DFT results

formula & space group & case & theory & remark & result \\
\hline
YbCo3 & R-3m & Ru substituting for Co (site 2 of 3), 11.1% Ru & PBEsol & doubtful & lattice constant a 4.908 angstrom; ΔV$_{atom}$/V$_{atom}$ 2.124 % \\
orthorhombic Ti$_{5}$Ru$_{6}$Sb & #71 & - & SevenNet-l3i5 (machine-learned potential) & - & G$_{VRH}$ 60.08 GPa; VRH-averaged elastic modulus E 166.4 GPa; ν$_{H}$ 0.385; longitudinal sound speed in the polycrystalline material 6.005 km/s; v$_{t}$ (polycrystal) 2.594 km/s; Debye characteristic temperature from elastic data 353.8 K \\
tetragonal Co$_{2}$CuSi$_{2}$ & #127 & Au$_{Co}$ defect, 1/12 substitution & r2SCAN+rVV10 & - & energy of substitution 2.62 eV \\
CeBr3 & P63/m & (10-10) surface, 13.8 Å film & HISS & - & CBM depth below vacuum 3.38 eV \\
AuAl & P4/nmm & (001) surface, 10.5 Å film & LDA & doubtful & density of states within about 0.2 eV of the Fermi energy 0.260 states/eV per atom \\
monoclinic ScNi$_{5}$Ga$_{7}$ & #5 & neutral Sc$_{Ga}$ defect (next to 5 Ga, 5 Ni and 2 Sc), 26 atoms per supercell & PBEsol & - & density of states within about 0.4 eV of the Fermi energy 0.518 states/eV per atom \\
CoNi$_{2}$Al$_{2}$ & - & (10$\bar{1}$1)-oriented film, ≈9-Å-thick layer with the outermost Al substituted by Cu, indices in the ordered crystal's lattice basis & HSE12s & - & computed E$_{g}$ 0.00 eV \\
CrW$_2$TeO$_{12}$ & P1 & neutral O vacancy (site 10 of 12), 32-atom simulation cell, with respect to the elemental phases & BEEF-vdW & doubtful: it includes the strain energy of another functional's geometry & formation energy 1.46 eV \\